Calculated properties

We ran rev-vdW-DF2//r2SCAN+rVV10 on Si₂H₆ on the 2×1 Si(100) surface, each dimer half OH- and half H-terminated, with the OH ends all on one side of the row (coverage 0.85 per nm², reacted: split into SiH3 (on Si) and SiOH4 (with OH from the surface, unbound), 1 Si-Si bond opened) (remark: not checked against measurements; other products may be lower) and found that its adsorption energy with surface reaction, referenced to the gas-phase molecule (exothermic negative) is -0.84 eV.

When gaseous ZrEt (name: ethylzirconium) is calculated with ωB97X-D3(BJ) (remark: a ground state's spin is unsure), the distance between the central Zr atom and a coordinating C atom is 2.153 Å.

We ran r2SCAN on r2SCAN+rVV10 geometries on a surface Mo atom (bonded to 10 Mo, and to Cl of the adsorbate; level with the adsorbate-free surface's top heavy atom; one of 8 alike) beside reacted MoCl5 (split into ClMo (on Mo) and 4 × Cl (on Mo)) on adsorbate-free Mo (110) facet (coverage 0.89 per nm²) (remark: other products may be lower) and found that its Bader effective charge of molybdenum in the ground state is 0.16 e, its Bader atomic charge q(Mo) in the core-hole final state, hole charge counted is -0.28 e and its range (max − min) of Mo 3d5/2 shifts over like atoms in the initial-state approximation is 0.23 eV.

When a Ga atom (bonded to 4 O and 1 H; to 4 O without the defect; 1.77 Å from the defect) at an O vacancy holding two H (charge +2; as one H on metal and a hydroxyl; the missing O was bonded to 2 Ga and 1 Zn; nearest metals Ga at 2.0 Å, Zn at 2.1 Å, Ga at 2.5 Å, Ga at 3.1 Å and In at 3.4 Å) in am-InGaZnO₄ is calculated with DFT (r2SCAN) (remark: such values missed their lab check; a learned potential made the glass), the ⁷¹Ga quadrupole coupling constant (C_Q) is -15.5 MHz and the η (EFG) is 0.82.